DFT results

Q: What does DFT-r2SCAN give for the (101) surface of Ba3Y2O6 [No. 139]?
A: The surface energy per unit area is 0.7 J m-2.

Q: What does the RPA on a second structure type (on r2SCAN's orbitals) give for rock-salt RbI [No. 225]?
A: The ΔE_RPA (zinc blende − this structure) is 153 meV per atom.

Task: estimate the DFT-r2SCAN result for Pb3O4 [No. 55].
Answer: net spin moment 0.0 μB per atom

Task: estimate the DFT-r2SCAN result for GdNi4Cd [No. 216].
Answer: net spin moment 1.0 μB per atom

Q: What does DFT-r2SCAN give for Ta4BeB3 [Pmm2]?
A: The net spin moment is 0.0 μB per atom.

Q: What does DFT-r2SCAN give for 8H-SiC?
A: The shear modulus is 203 GPa and the E is 469 GPa.
When SiC (alpha, P63mc) is measured, the shear modulus is 178 GPa (ceramic, 298 K, sintered, >98 wt% SiC, bulk density 3.14-3.18 g/cm3). When SiC (hexagonal, P63mc) is measured, the Young's modulus is 448 GPa.

Task: estimate the DFT-r2SCAN result for Ti2NbSi [No. 63].
Answer: shear modulus 77 GPa and E 198 GPa

Task: estimate the HSE06+D3 result for CsPrZnTe3 [No. 63] (remark: 4f levels left out).
Answer: calculated minimum vertical gap between the valence and conduction bands 1.97 eV and calculated band gap with SOC 1.64 eV
Experiment gives CsPrZnTe3 (Cmcm) a band gap of 2.12 eV (orthorhombic, approximate).